{"compound": "SiO₂ (001) (P4₁2₁2) on trigonal Pr₂O₂S (0001)", "method": "r²SCAN+rVV10", "separation work [J m⁻²]": 2.26, "shortest distance across the interface [Å]": 1.63, "interface dipole Δ [eV]": 3.39}